DFT results

Ba3Bi2O7 in I4/mmm by DFT (r2SCAN) => permittivity at 633 nm (ε1) 2.3, permittivity at 633 nm (ε2) 0.11
InZn2Pd8 in C2/m by DFT (r2SCAN) => volume 15 Å³ per atom
HfSnMoO6 in P42nm by DFT (r2SCAN) => mean Bader basin volume (Hf) 10.0 Å³, mean Bader basin volume (Sn) 10.0 Å³, mean Bader basin volume (Mo) 10.7 Å³, mean Bader basin volume (O) 13.0 Å³
Al3V2Ti4C3 in C2/c by DFT (r2SCAN) => elastic constant (C11) 324 GPa, elastic constant (C12) 63.0 GPa, elastic constant (C13) 90.8 GPa, elastic constant (C22) 323 GPa, elastic constant (C23) 91.3 GPa, elastic constant (C33) 291 GPa
CdHg2MgTe4 in I-42m by r2SCAN+rVV10 => distance to the next valence band 0.00 eV
In11Ir6La5 in Cmmm by DFT (r2SCAN) => states at the Fermi level per eV per atom of its element (La 5d) 0.43, states at the Fermi level per eV per atom of its element (La 4f) 0.068, states at the Fermi level per eV per atom of its element (Ir 5d) 0.48, states at the Fermi level per eV per atom of its element (In 5s) 0.037, states at the Fermi level per eV per atom of its element (In 5p) 0.27
Sr2IrZn6 in P-3m1 by DFT (r2SCAN) => states at Fermi level with spin-orbit coupling 0.41 per eV per atom
Sn2TlKF6 in C2/c by DFT (r2SCAN) => nearest neighbours (Sn–F) 2.04 Å, nearest neighbours (Tl–F) 2.53 Å, nearest neighbours (K–F) 2.71 Å
Y2Cu4Ga3Sn in P-4m2 by DFT (r2SCAN) => electrons per atom (filled shells, Ga 4p) 2.6, band centre from the Fermi level (filled shells, Ga 4p) -2.79 eV, electrons per atom (filled shells, Sn 5s) 1.3, band centre from the Fermi level (filled shells, Sn 5s) -8.05 eV, electrons per atom (filled shells, Sn 5p) 3.0, band centre from the Fermi level (filled shells, Sn 5p) -3.64 eV
KNiAl2(PO4)3·2H2O in C2/c by hybrid DFT (HSE06) => sizes of the largest moments within atomic spheres (Ni) 1.74 μB
SnBaB12 in Fm-3m by DFT (r2SCAN) => formation energy -0.1 eV per atom
Al4FeCa in Pmma by DFT (r2SCAN) => elastic constant (C44) 73.5 GPa, elastic constant (C55) 50.5 GPa, elastic constant (C66) 90.0 GPa
Pd8Al2B in C2/m by DFT (r2SCAN) => colour CIELAB (L*) 81, colour CIELAB (a*) -1, colour CIELAB (b*) 3, colour CIELAB (C*) 3
AmFr2F6 in P-3m1 by DFT (r2SCAN) => sizes of spin moments (with spin-orbit coupling, Am) 4.31 μB, net spin moment (with spin-orbit coupling) 4.84 μB per formula unit
Sn5MgTe6 in C2/m by r2SCAN+rVV10 => elastic constant (C46) 18.5 GPa
UKCl4 in C2/c by r2SCAN+U => magnetisation 0.19 T
CaSrS2 in P4/mmm by r2SCAN+rVV10 => quadrupole coupling size (Ca) 0.061 MHz, highest NQR line (Ca) 0.013 MHz
Mg6CdIn in P-6m2 by DFT (r2SCAN) => permittivity at 633 nm (ε1) -32, permittivity at 633 nm (ε2) 20
Al2CaSi2O8 in P-1 by DFT (r2SCAN) => elastic constant (C11) 182 GPa, elastic constant (C12) 58.6 GPa, elastic constant (C13) 58.0 GPa, elastic constant (C22) 212 GPa, elastic constant (C23) 62.5 GPa, elastic constant (C33) 132 GPa
Y2LaSe4 in Cmcm by r2SCAN+rVV10 (remark: metallic, and in good metals electrons carry most of the heat) => bulk over shear modulus 2.13, longitudinal sound speed 4.46 km/s, transverse sound speed 2.40 km/s, mean sound speed 2.67 km/s, Debye temperature 266 K, minimum lattice thermal conductivity 0.57 W/(m K)
Pd2EuSi2 in I4/mmm by DFT (r2SCAN) => resistivity times mean free path along worst axis 13.4 ×10⁻¹⁶ Ω m²
Cs2PuI2Cl4 in I4/mmm by r2SCAN+rVV10 => energy above hull 45 meV/atom, cohesive energy 3.52 eV/atom, density 4.55 g/cm³, formation energy with spin-orbit coupling -2.034 eV/atom
Na2YVF8 in Cmmm by r2SCAN+U => formation energy -3.5 eV per atom
AuSbP2O8 in C2/m by DFT (r2SCAN) => mean electron effective mass 0.67 electron masses
ZnAu6Ge2 in C2/m by DFT (r2SCAN) => nearest neighbours (Au–Ge) 2.65 Å, nearest neighbours (Au–Zn) 2.71 Å
RbPbCo2Cl8 in R-3 by r2SCAN+U+rVV10 => states at the Fermi level 0.42 per eV per atom
Ni5B2P in I4/mcm by DFT (r2SCAN) => formation energy -0.4 eV per atom
Ir5Ti4Ca in P4/mmm by DFT (r2SCAN) => elastic constant (C11) 302 GPa, elastic constant (C12) 101 GPa, elastic constant (C13) 145 GPa, elastic constant (C33) 294 GPa, elastic constant (C44) 73.1 GPa, elastic constant (C66) 78.4 GPa
C7H4O2ClF in P-1 by r2SCAN+rVV10 => elastic constant (C24) 7.8 GPa, elastic constant (C25) -6.4 GPa, elastic constant (C26) 5.3 GPa, elastic constant (C34) 9.6 GPa, elastic constant (C35) -5.9 GPa, elastic constant (C36) -5.1 GPa
C2H20CdN6O12S2 in P-1 by r2SCAN+rVV10 => formation energy -0.9 eV per atom
V4SrO9 in P4/n by r2SCAN+U => field gradient Vzz (Sr) 2.15 ×10²¹ V/m², field gradient's asymmetry (Sr) 0.00, quadrupole coupling size (Sr) 15.9 MHz, highest NQR line (Sr) 2.64 MHz, field gradient Vzz (V) 6.89 ×10²¹ V/m², field gradient's asymmetry (V) 0.62
K2Mg(SeO4)2·6H2O in P2_1/c by DFT (r2SCAN) => nearest neighbours (H–O) 0.98 Å, nearest neighbours (Se–O) 1.64 Å, nearest neighbours (Mg–O) 2.02 Å, nearest neighbours (K–O) 2.74 Å